DFT results

compound  symmetry  system  functional  remark  result
Pd6P  P4/mmm  (111) slab  r2SCAN  -  surface energy per unit area 1.49 J/m2
InSe, doped with 10^18.1 cm⁻³ P, grown at 650 °C with anion share 1  -  -  VASP (PBEsol with hybrid band edges)  -  log10 of the p-type carrier density in 1/cm³ 15.21
La2SeS2  Pnma  interstitial H  the study of a defect (r2SCAN, against HSE06's band edges)  -  ΔH_f of the defect at E_F = E_VBM + E_g/2 in its most favorable growth limit 0.98 eV
LiIrSe2  P63/mmc  -  r2SCAN  -  net magnetization 0.00 μB/atom
CH3SeH on a Ge–Ge dimer of Si(100)  -  -  CCSD(T) embedded in MP2  -  molecular adsorption energy (positive if bound) 0.890 eV; energy barrier for H migration 0.176 eV; binding energy of the dissociatively adsorbed molecule 2.56 eV; energy released on dissociation 1.67 eV
GeSi alloy (Si fraction: 5%, dopant: Ga, doping level: 10^20.15/cm³, growth temperature: 650 °C)  -  -  VASP (PBEsol with hybrid band edges)  -  log10 of the p-type carrier density in 1/cm³ 20.15; log10 of the number of compensating elementary charges per cm³ 13.75; supersaturation of the dopant -0.148 eV
Pt2In3  P-3m1  -  r2SCAN  -  formation energy -0.60 eV atom⁻¹
CsAlS2  C2/c  -  HSE06  -  calculated E_gap 4.53 eV
carbon in the (001) face of silicon at −4 percent strain with the antimony chemical potential set to Δμ = −0.02 eV  -  -  r2SCAN  -  surface energy (E_surf) 0.375 J/m2; potential at the clearing threshold -0.940 eV; distance in Δμ to the closest phase boundary 0.92 eV; segregation energy E_seg 0.316 eV
O_3c vacancy with one Mg neighbor in HfO2 under Δμ(O) = −4.5 eV  -  -  VASP (PBEsol, Makov-Payne)  Fermi level 2 eV below the conduction edge  formation energy 2.07 eV
In2AsP  -  -  VASP (HSE06, coarse mesh)  -  log10 of the phononless electron Auger coefficient -30.30 cm⁶/s; lowest indirect valley (X or L) energy above the direct valley 0.968 eV
chalcopyrite-type BeSiP2  -  -  r2SCAN+rVV10  -  formation energy -0.45 eV atom⁻¹